Computed values

## PtScF₆ (P-1, triclinic)
r2SCAN results
remark: without LO-TO splitting
highest phonon wavenumber at q = 0 (without LO–TO splitting): 619 1/cm

## TlHCO₂ (Pnna, orthorhombic)
r2SCAN results
remark: without LO-TO splitting
highest phonon wavenumber at q = 0 (without LO–TO splitting): 2930 1/cm